Computed values

According to PET-OMat-S (machine-learned potential), ordered Hf₀.₅Ti₀.₅O₂ (Pmmm) (uniaxially strained by +1.5% along [010], zero transverse strain) has a total energy per atom referenced to zero strain of 3.377 meV per atom and a uniaxial stress σ (positive in tension) of 6.026 GPa.

At the SevenNet-0 (machine-learned potential) level, an isolated sheet of CdI₂ (isotropic in-plane strain of -1%) shows a total energy per atom referenced to zero strain of 1.019 meV per atom and an average in-plane stress (tensile positive) of -0.307 N/m.

At the SevenNet-0+D3(BJ) (machine-learned potential) level, ordered ZnSe₀.₄Te₀.₆ (R3m) (+1% biaxial strain parallel to (101̄0)) shows a total energy per atom referenced to zero strain of 1.171 meV per atom and a mean in-plane stress σ∥ (positive = tensile) of 0.723 GPa.

According to DFT-PBE, MnO₃Ru (R3c) (+2% biaxial (0001) strain at constant perpendicular cell length) (remark: doubtful) has a total energy per atom referenced to zero strain of 9.202 meV per atom.